Calculated properties

Nb2 S5 Te3 W2 [#6], vanadium substitutional on Nb (4-fold site), 1 out of 4 | rVV10 | energy of substitution: 0.49 eV
Ga1 Ir2 Ti1 [#123], Hf substitutional on Ti (Hf(Ti)), 1 out of 8 | r2SCAN | energy of substitution: -0.11 eV
Al1 Cu1 Hg2 Te4 [#31], Sn substitutional on Al (Sn(Al)), 1 out of 4 | PBEsol | calculated highest occupied to lowest unoccupied eigenvalue gap: 0.000 eV
N2 O1 Zr2 [#12], (010)-oriented surface, 4.3 Å thick | HSE12s | calculated E_g: 3.54 eV
Ba1 Ga4 [#139] | HSE06 (remark: doubtful) | density of states N(E) averaged over approximately E_F ± 0.4 eV: 0.212 states/eV per atom
N8 Nb3 Ta4 Zr1 [#156] | TPSS (remark: doubtful) | density of states N(E) averaged over approximately E_F ± 0.4 eV: 0.246 states/eV per atom
Nb2 Pt1 Rh5 [#123], well-separated dopants | r2SCAN (remark: doubtful: the average over energy may be far from the value at the Fermi level itself, and can even change the other way) | density of states N(E) averaged over approximately E_F ± 0.4 eV: 0.571 states/eV per atom
O8 Rb1 S2 Tl1 [#155], Te substitutional on S (Te(S)), 1 out of 8 | r2SCAN | length of lattice vector a: 4.944 Å | c: 26.60 Å | ⟨d_NN⟩ (dopant site, 4-fold coordination): 1.819 Å | volumetric strain based on volume per atom: 4.318 %